Simulation summary

At the RPBE//r²SCAN+rVV10 level, the reaction Hf* + 4 F* + DME(g) → Hf vacancy + HfF4(DME)(g) (DME = 1,2-dimethoxyethane) at a top Hf atom (originally bonded to 6 F) on HfF$_{4}$ (100) surface (1.52 nm² slab cell) (remark: not checked against measurements) shows an energy change of the overall reaction per etched atom of 0.32 eV.
According to ωB97M-V//r²SCAN+rVV10, the reaction Ti* + 4 F* + 2 HI(g) → Ti vacancy + TiF2I2(g) + 2 HF(g) at a top Ti atom (originally bonded to 4 O and 2 F) on fluorinated anatase TiO$_{2}$(101) (10.3 F nm⁻²) (1.16 nm² slab cell) (remark: r2SCAN+rVV10 missed its lab check on which materials etch) has an energy change of the overall reaction per etched atom of 4.36 eV.